Computed values

TiW (space group Cmmm), -3% biaxial strain in the (001) plane, other dimensions held
functional: PBE
DOS within ~0.2 eV of E_F: 1.373 states/eV per atom
Fermi velocity averaged over the Fermi surface: 4.158 10⁵ m/s
strain energy: 44.37 meV/atom
mean biaxial stress (tension positive): -15.84 GPa

InZr2C MAX phase, +3% (0001) biaxial strain, out-of-plane dimension fixed
functional: LDA
DOS within ~0.2 eV of E_F: 0.297 states/eV per atom
strain energy: 32.06 meV/atom
mean biaxial stress (tension positive): 9.141 GPa

InK2As (space group P63/mmc, no. 194)
functional: PBEsol
DOS within ~0.2 eV of E_F: 0.410 states/eV per atom

Nb2HfCN2 (space group P3m1, no. 156)
functional: AM05
DOS within ~0.2 eV of E_F: 0.426 states/eV per atom

Co2Nb (space group Fd-3m, no. 227), in the MoCo2 lattice
functional: PBEsol
DOS within ~0.2 eV of E_F: 1.444 states/eV per atom
largest on-site spin moment: 0.000 Bohr magnetons

Al4HgNiMn2 (space group Pmmm, no. 47)
functional: PBE
DOS within ~0.2 eV of E_F: 0.479 states/eV per atom
spin polarization near E_F: -6.46 %
largest on-site spin moment: 2.479 Bohr magnetons

Se (space group Pbam)
functional: r2SCAN+D3(BJ)
DOS within ~0.2 eV of E_F: 0.448 states/eV per atom

AgNi2Sb (space group R-3m), at 4.5 GPa
functional: LAK
DOS within ~0.2 eV of E_F: 0.456 states/eV per atom